Computed values

[r2SCAN meta-GGA] TiVMn₂ [#225]: first-neighbor distance r(Ti–Mn) = 2.57 Å, first-neighbor distance r(V–Mn) = 2.57 Å
[r2SCAN meta-GGA] Ba₅Pb₃ [#140]: shortest Pb–Pb bond length = 3.08 Å, first-neighbor distance r(Ba–Pb) = 3.59 Å
[r2SCAN meta-GGA] MnRuP [#14]: first-neighbor distance r(Mn–P) = 2.29 Å, first-neighbor distance r(Ru–P) = 2.35 Å
[r2SCAN meta-GGA] YMgRh₂ [#225]: first-neighbor distance r(Mg–Rh) = 2.83 Å, first-neighbor distance r(Y–Rh) = 2.83 Å
[r2SCAN meta-GGA] TaPtCu₄ [#216]: shortest Cu–Cu bond length = 2.38 Å, first-neighbor distance r(Pt–Cu) = 2.79 Å, first-neighbor distance r(Ta–Cu) = 2.79 Å
[r2SCAN meta-GGA] Mo₂Rh₃Pt₃ [#187]: shortest Rh–Rh bond length = 2.70 Å, first-neighbor distance r(Mo–Rh) = 2.72 Å, first-neighbor distance r(Mo–Pt) = 2.73 Å
[r2SCAN meta-GGA] MoRu2B4 [Immm]: shortest B–B bond length = 1.81 Å, first-neighbor distance r(Ru–B) = 2.19 Å, first-neighbor distance r(Mo–B) = 2.41 Å
[r2SCAN meta-GGA] Nb₂CoRh [#123]: first-neighbor distance r(Nb–Co) = 2.67 Å, first-neighbor distance r(Nb–Rh) = 2.79 Å
[r2SCAN+rVV10] Cd(XeF2)(BF4)2 [P21/c]: first-neighbor distance r(B–F) = 1.36 Å, first-neighbor distance r(Xe–F) = 1.97 Å, first-neighbor distance r(Cd–F) = 2.26 Å
[r2SCAN+U] Li₄MnO₄ [#2]: first-neighbor distance r(Mn–O) = 1.79 Å, first-neighbor distance r(Li–O) = 1.90 Å
[r2SCAN+rVV10] C₁₀H₂₀N₄O₃ [#2]: first-neighbor distance r(H–O) = 0.99 Å, first-neighbor distance r(H–N) = 1.01 Å, first-neighbor distance r(C–H) = 1.09 Å, first-neighbor distance r(C–O) = 1.23 Å, first-neighbor distance r(C–N) = 1.30 Å
[r2SCAN meta-GGA] NaLiSiF₆ [#149]: first-neighbor distance r(Si–F) = 1.70 Å, first-neighbor distance r(Li–F) = 1.99 Å, first-neighbor distance r(Na–F) = 2.31 Å
[r2SCAN+rVV10] C18H34MgN4O14 [P-1]: first-neighbor distance r(Mg–O) = 2.02 Å
[r2SCAN+rVV10] ordered Sr₀.₅Ca₀.₅Bi [#123]: first-neighbor distance r(Ca–Bi) = 3.49 Å, first-neighbor distance r(Sr–Bi) = 3.49 Å
[r2SCAN meta-GGA] HfRhP [Pnma]: first-neighbor distance r(Rh–P) = 2.42 Å, first-neighbor distance r(Hf–P) = 2.67 Å
[r2SCAN meta-GGA] SmNiIn [P-62m]: first-neighbor distance r(Ni–In) = 2.68 Å, first-neighbor distance r(Sm–Ni) = 2.97 Å